Calculated properties

r²SCAN-D4/SMD//B3LYP-D4 gives Si–O bond cleavage in SiF₃-OZr(OH)₃ (zirconium silicate cluster model) by HF with H₃O⁺ in aqueous solution (reactants plus 3 explicit H2O, preformed etchant complex conc. 1 M, associative mechanism) (remark: this method missed its lab check; includes the metal's uptake of water; the metal may hold too few waters; forms with a further bridge, which can be much lower, were left out) a ΔG(separated reactants → adduct IM3) at 25 °C of -64.4 kJ/mol, a Gibbs free energy of TS4 (Si–O cleavage and H transfer) relative to the separated reactants at 25 °C of -34.9 kJ/mol and a Gibbs free energy change from the separated reactants to the product complex at 25 °C of -58.9 kJ/mol.
HSE06 ΔSCF on r²SCAN+rVV10 geometries gives a surface O atom (bonded to 3 Hf, and to Zn of the adsorbate; 1.9 Å below the adsorbate-free surface's top heavy atom) beside the adsorbed product of the step O-H* + ZnEt2 → O-ZnEt* + C2H6 on hydroxylated m-HfO₂(1̄11) with 2.3 terminal OH, 2.3 bridging OH and 2.3 H₂O per nm² (adsorbate coverage of 0.76 per nm²) (remark: its lab check passed, but had no case like this; the product may have lower forms) an O 1s core-level binding energy (CLBE, from the surface's pre-adsorption vacuum level, aligned to one measured peak) of 534.52 eV and a ΔBE(O 1s) vs. the substrate peak of -0.21 eV.
G0W0 from r²SCAN + r²SCAN relaxation energies predicts that a P dopant on a Ga site in luzonite Ga₃AlAs₄ [#215] (alloy with an ordered atomic arrangement) (remark: a charge may not be stable; not converged with the cell's size; not checked against measurements) has a (0/-1) level relative to the valence band maximum of 1.76 eV.
TASK on r²SCAN+rVV10 geometries predicts that a (001) slab of ZrO₂ in the monoclinic P21/c phase between shorted Rh(110) capacitor plates (8-cation-plane film at the polar phase's lattice, twofold axis a ∥ the polar phase's long axis, fcc Rh strained to fit the film, abrupt single-domain) (remark: not checked against measurements) has a magnitude of the out-of-plane electric field in the film of 0.0 MV/cm.
DFT (r2SCAN) gives C on As's site next to interstitial H in zinc-blende AlAs [F-43m] (charge -2, C2v symmetry, local vibrational mode: the highest of 14, an asymmetric Al-H-Al stretch) a harm. freq. of 1286 cm-1, a harmonic mode frequency ω (64-site supercell, Brillouin zone sampled at one point) of 1287 cm-1 and a harmonic wavenumber with deuterium substituted for the hydrogen atom of the defect of 914 cm-1.
optB88-vdW//rev-vdW-DF2 gives Al(CH3CH(CH2)CH3)3 adsorbed on Al/Cu-terminated θ-CuAl2(101) (remark: the same calculation in rev-vdW-DF2 missed its lab check; some starts fell apart, so it may be short-lived) an adsorption energy ΔE_ads (exothermic negative) of -1.31 eV and an E_f [reference phases: Al(s), CH₄(g), H₂(g)] of 6.27 eV.
HSE06 on r²SCAN+rVV10 geometries predicts that HfO₂ + 12.5 at.% Ho (cation basis), orthorhombic Pbca, antipolar, with 3.12% of O sites empty to balance the dopant charge (stress-free, Hf₂₈Ho₄O₆₂ SQS supercell, one configuration) (remark: not checked against measurements; 4f levels left out) has a calculated bandgap energy (counting any defect levels) of 5.45 eV.
one-shot HSE06 on r²SCAN+rVV10 orbitals and geometries gives a free-standing slab model of the anatase (I41/amd) TiO₂ (101) surface containing 6 cation layers (p(2×1), clean surfaces, 1 Zr on Ti sites per 39 Å², dopants in the central layers) (remark: not checked against measurements; the k-mesh can miss a band edge) a higher of the two faces' vacuum levels minus the valence band edge energy of 8.42 eV and an ionisation energy I measured to the lower of the slab's two vacuum levels of 8.35 eV.
LAK on r²SCAN geometries predicts that a Ga atom (bonded to 4 O at 1.83 to 1.90 Å) in gallium zinc oxide (amorphous, 1 Ga per 1 Zn) (non-defective cell, melt-quench realization 5) (remark: such values missed their lab check; a learned potential made the glass) has a ⁷¹Ga quadrupolar coupling constant C_Q of -7.9 MHz.
DFT (r2SCAN) predicts that a (110) slab of vanadium monocarbide (VC) [#225] (16.1 Å thick slab, stepped cleavage, 4.14 × 5.86 Å surface cell, V atom 1.53 Å below the topmost atom) (remark: r2SCAN probably overstates the clean faces' magnetism; the slab has begun to turn into another phase) has a partial charge from Bader analysis of 1.52 e and a d_min(V-C) of 1.939 angstrom.
DFT (r2SCAN) predicts that an O atom (bonded to 1 In and 3 Zn; 3.72 Å from the defect) at an O vacancy (charge +2; the missing O was bonded to 1 In and 3 Zn; nearest metals Zn at 2.1 Å, Zn at 2.3 Å, In at 2.6 Å, Zn at 2.9 Å and Zn at 2.9 Å) in indium zinc oxide (amorphous, 1 In per 2 Zn) (remark: such values missed their lab check; a learned potential made the glass; the sign means little, as η is near 1) has a ¹⁷O C_Q of -2.21 MHz and a quadrupolar asymmetry of 0.93.
r²SCAN on HSE06 geometries gives a Si antisite on the C site adjacent to a C antisite on the Si site in 4H-carborundum [#186] (4H polytype, charge +1, spin 1/2, on the hexagonal site of C and the quasi-cubic site of Si, about Cs symmetry, nucleus: Si with 4 C at 1.88 to 1.90 Å, 4.84 Å from the atom with the most spin, mean of 2 alike) a Voronoi spin population of the atom of 0.016 electrons.